Computed values

formula  symmetry  system  functional  theoretical bandgap energy [eV]
HfSTe  F-43m  -  hybrid DFT (HSE06)  0.34
C10H10Fe  P21/c  at 3 GPa  rVV10  2.54